HISS gives HfTi2InB (P4/mmm) (remark: without LO-TO splitting) a highest zone-center phonon frequency of 712 cm-1.